Computed values

crystal	symmetry	method	excess enthalpy over a mechanical mixture of F-43m ZnTe and F-43m MgTe [meV per atom]
MgZnTe2	P-4m2	PET-OMat-S+D3(BJ) (machine-learned potential)	16.67